YAg2 in I4/mmm by DFT (r2SCAN) → plasma frequency along the a axis 4.7 eV, ωp (E ∥ c) 4.3 eV
Sc2GeBr2 in R-3m by r²SCAN+rVV10 (remark: may be too low, without LO-TO splitting) → highest phonon frequency ω_max 307 cm^-1
Cu2HgSnTe4 in I-42m by r²SCAN+rVV10 → wavenumber shift per unit pressure of the highest-lying mode 5.4 cm-1/GPa, Grüneisen constant of the highest-frequency vibration 1.46, lowest Grüneisen parameter among modes from 50 cm-1 upward -0.7, K 52 GPa
orthorhombic SiP in Cmc21 by DFT (r2SCAN) → refractive index for light polarized along the a axis 3.113, nb 3.001, refractive index nc (E ∥ c) 2.577
ZnTa2N4 in Fd-3m, holes by r²SCAN with spin–orbit coupling (remark: The undoped crystal's own electrons and holes change the coefficient by 10 μV/K or more up to 10¹⁸ per cm³ at 600 K and up to 10¹⁹ at 900 K, and the second set's often at heavier doping and lower temperature too. Those values, of which some even have their sign reversed, hang on the gap, and on giving electrons and holes the same relaxation time. r2SCAN usually makes a gap too narrow. HSE06 gives these bands a gap of 1.10 eV) → (PF/τ)_max (300 K, abs(S) ≥ 100 μV/K) 9.1 ×10¹⁰ W/(m K² s)
CoV5O12 in P1 by r²SCAN+U and HSE06 (remark: signs depend on the cell's orientation) → e31 -0.02 C/m2, e32 0.05 C/m2, e33 -0.33 C/m2, e34 0.03 C/m2, e35 -0.07 C/m2, e36 0.03 C/m2
MgZnS2 in P-4m2, at 300 K by DFT (r2SCAN) → third-order force as a percentage of the second-order force for classical thermal displacements 20, four-phonon scattering as a percentage of all scattering of heat-carrying phonons 9, wave-like tunneling share of κL in percent 1
Sr3As4 in Fdd2 by r²SCAN+rVV10 → nonpolar reference energy per atom above the polar state 156 meV atom⁻¹